Simulation summary

At the r2SCAN meta-GGA level, P on N's site in wurtzite AlN (P63mc) (in its lowest form at each charge) (remark: not checked against measurements) shows a (+1/0) charge transition level above the VBM of 0.50 eV, a d(E_T − E_V)/dp, +1/0 level of 5 meV/GPa and a linear pressure coefficient of E_CBM − ε(+1/0) of 37 meV/GPa.
According to r2SCAN meta-GGA, a Zn atom (bonded to 4 O at 1.90 to 2.06 Å) (the higher in coupling of 2 such) in a-In–Ga–Zn–O with cation ratio In:Ga:Zn = 1:1:4 (defect-free, quenched sample 2) (remark: such values missed their lab check; a learned potential made the glass) has a ⁶⁷Zn quadrupolar coupling constant C_Q of 19.2 MHz and an asymmetry parameter of the nuclear quadrupole interaction of 0.73.
At the detailed balance with unit sticking on optB88-vdW//rev-vdW-DF2 level, SiH3I adsorbed on Si-terminated NbSi2(10-12) (remark: the same calculation in rev-vdW-DF2 missed its lab check on binding energies; some starts fell apart, so it may be short-lived) shows a log10(k_d/s⁻¹) for desorption at 200 °C of 10.6, a log10(k_d/s⁻¹) for desorption at 300 °C of 11.3 and a log10(k_d/s⁻¹) for desorption at 400 °C of 11.9.
According to r2SCAN on r2SCAN+rVV10 geometries, a surface Si atom (bonded to 2 Si and 3 Ti, and to Pt of the adsorbate; 0.2 Å above the adsorbate-free surface's top heavy atom; one of 2 alike) beside intact adsorbed Pt(MeCp)Me3 on bare C54-TiSi2(001) (coverage 0.64 per nm²) (remark: the thin slab distorts; the surface is metastable, as it has a lower form; partly dissociated, with a bond stretched by over 18%; at best metastable, as a reacted form is lower) has a ground-state QTAIM charge of Si of -0.11 e, an atoms-in-molecules (AIM) charge on Si with the core vacancy present and its charge counted of -0.78 e and a range of initial-state Si 2p3/2 core-level shifts among like atoms (max − min) of 0.11 eV.
According to BEEF-vdW on rescaled rev-vdW-DF2 geometries, one Ga atom replacing one Si atom 1.9 Å under the Si-terminated (10-12) face of TaSi2 (remark: the same calculation in rev-vdW-DF2 missed its lab check on pure metals) has a substitution energy of Ga for Si (Ga referenced to gas-phase GaH3 minus 3/2 H2, Si to solid Si) of -0.52 eV and a ΔE_seg (this site minus the equivalent site at 4.2 Å depth) of 0.23 eV.
At the PBEsol ΔSCF on r2SCAN geometries level, a carbon-on-silicon substitution adjacent to a carbon-on-nitrogen substitution in β-silicon nitride (P63/m) (charge -3, on the N site with 3 Si at 1.73 to 1.74 Å, atom: C with 1 C at 1.37 Å and 2 Si at 1.81 to 1.82 Å, part of the defect) (remark: such values missed their lab check) shows a C 1s core-level binding energy shift relative to substitutional C on the Si site in charge state 0 of -7.87 eV.
At the HSE06 ΔSCF on r2SCAN geometries level, a Zn atom (neighbours O at 1.93, 1.95 and 2.03 Å; H at 1.85 Å; nearest metal In at 2.96 Å; 1.85 Å from the defect) at an O vacancy holding one H (charge +1; as H on metal; the missing O was bonded to 1 In and 2 Zn; nearest metals In at 1.9 Å, Zn at 2.2 Å, Zn at 2.3 Å, Zn at 3.3 Å and In at 4.1 Å) in underdense amorphous InGaZnO4 of density 5.24 g/cm³ (remark: not checked against measurements; a learned potential made the glass; includes a lasting rearrangement of the glass; without the cell's charged background, about 0.2 eV higher per unit of positive charge) shows a XPS chemical shift ΔE_b of the Zn 2p level relative to its mean in the defect-free film of 0.19 eV.
According to ωB97M-V//ωB97X-D3(BJ), the gas-phase dissociative ionization e⁻ + B(SiMe3)Cl2 → BCl2⁺ + SiMe3 + 2 e⁻ (remark: not checked against measurements) has a thermodynamic threshold (T = 0 K) of 11.15 eV.